DFT results

Crystal; Space group; Case; Method; Remark; Result
NiSi2; Fm-3m; interstitial N next to a vacancy of Si, in a hole beside the vacant site; r²SCAN + defect scattering theory; "not checked against measurements; the real crystal may never be dilute in its defects"; residual resistivity in the dilute limit 37.3 μΩ cm per at.%
Al5W; #182; defect pair of a vacant Al site and an interstitial N atom (Va_Al–N_i), vacancy on the 6g Al site; RPBE + defect scattering theory; "not checked against measurements; only the initial slope, as a whole at.% may add far less; may not be converged with the cell's size; probably only metastable against splitting into two defects"; residual resistivity in the dilute limit (averaged over directions) 30.0 μΩ cm per at.%
LuSi (lutetium monosilicide); #63; defect pair of a vacant Lu site and an interstitial N atom (Va_Lu–N_i), in a hole beside the vacant site; PBEsol + defect scattering theory; "not checked against measurements; probably only metastable against splitting into two defects"; residual resistivity in the dilute limit (averaged over directions) 64.0 μΩ cm per at.%
Al3Ti (titanium trialuminide); #139; defect pair of a vacant Ti site and an interstitial H atom (Va_Ti–H_i), D022 structure; RPBE + defect scattering theory; not checked against measurements; residual resistivity in the dilute limit (averaged over directions) 39.8 μΩ cm per at.%
Ru2Si; Pnma; interstitial N next to a vacancy of Ru, vacancy on the 4c Ru site whose nearest neighbor is Si at 2.45 Å; RPBE + defect scattering theory; not checked against measurements; residual resistivity in the dilute limit (averaged over directions) 51.2 μΩ cm per at.%
Al3V (vanadium trialuminide); #139; defect pair of a vacant Al site and an interstitial O atom (Va_Al–O_i), vacancy on the 2b Al site, D022 structure; r²SCAN + defect scattering theory; "not checked against measurements; only the initial slope, as a whole at.% may add far less; it's magnetic in only some functionals"; "residual resistivity in the dilute limit (averaged over directions) 371 μΩ cm per at.%; residual resistivity in the dilute limit (along a) 420 μΩ cm per at.%; residual resistivity in the dilute limit (along c) 271 μΩ cm per at.%"
CuAl; #12; N at a vacancy of Cu near Cu on Al's site, replacing one 4i Al atom whose nearest neighbor is Cu at 2.50 Å, cell with β = 125°; r²SCAN + defect scattering theory; not checked against measurements; "residual resistivity in the dilute limit (averaged over directions) 26.1 μΩ cm per at.%; residual resistivity in the dilute limit (along a) 36.4 μΩ cm per at.%; residual resistivity in the dilute limit (along b) 20.4 μΩ cm per at.%; residual resistivity in the dilute limit (along c) 22.6 μΩ cm per at.%"
RhSi; Pnma; rearranged defect that began as C on Rh's site; r²SCAN + defect scattering theory; "not checked against measurements; only the initial slope, as a whole at.% may add far less; a host atom left its site as it relaxed"; "residual resistivity in the dilute limit (averaged over directions) 279 μΩ cm per at.%; residual resistivity in the dilute limit (along a) 604 μΩ cm per at.%; residual resistivity in the dilute limit (along b) 62.6 μΩ cm per at.%; residual resistivity in the dilute limit (along c) 171 μΩ cm per at.%"
ZrSi2; Cmcm; added Cl atom, having taken the site of one Si, which it pushed off; r²SCAN + defect scattering theory; "not checked against measurements; a host atom left its site as it relaxed; another form has nearly the same energy"; "residual resistivity in the dilute limit (averaged over directions) 67.1 μΩ cm per at.%; residual resistivity in the dilute limit (along a) 45.0 μΩ cm per at.%; residual resistivity in the dilute limit (along b) 129 μΩ cm per at.%; residual resistivity in the dilute limit (along c) 27.5 μΩ cm per at.%"
CuAl2 (copper dialuminide); #140; defect pair of a vacant Al site and an interstitial O atom (Va_Al–O_i); r²SCAN + defect scattering theory; not checked against measurements; "residual resistivity in the dilute limit (averaged over directions) 12.9 μΩ cm per at.%; residual resistivity in the dilute limit (along a) 13.8 μΩ cm per at.%; residual resistivity in the dilute limit (along c) 11.1 μΩ cm per at.%"
Cu3Al; #59; defect pair of a vacant Al site and an interstitial C atom (Va_Al–C_i), with the a axis shorter than b; LAK + defect scattering theory; "not checked against measurements; only metastable, as the same atoms are lower as a pair; another form has nearly the same energy"; residual resistivity in the dilute limit (averaged over directions) 12.6 μΩ cm per at.%
Al4Ca; #139; defect pair of a vacant Al site and an interstitial O atom (Va_Al–O_i), vacancy on the 4e Al site, in a hole beside the vacant site; r²SCAN + defect scattering theory; "not checked against measurements; less reliable, as a host atom has left its site"; "residual resistivity in the dilute limit (averaged over directions) 42.1 μΩ cm per at.%; residual resistivity in the dilute limit (along a) 23.7 μΩ cm per at.%; residual resistivity in the dilute limit (along c) 78.8 μΩ cm per at.%"
Pt2Si (diplatinum silicide); #139; defect pair of a vacant Si site and an interstitial N atom (Va_Si–N_i), in a hole beside the vacant site; RPBE + defect scattering theory; not checked against measurements; residual resistivity in the dilute limit (averaged over directions) 25.7 μΩ cm per at.%
CoSi (cobalt monosilicide); #198; one extra Si atom, having taken the site of one Co, which it pushed off; PBEsol + defect scattering theory; "not checked against measurements; only the initial slope, as a whole at.% may add far less; may not be converged with the cell's size; less reliable, as a host atom has left its site"; residual resistivity in the dilute limit 1520 μΩ cm per at.%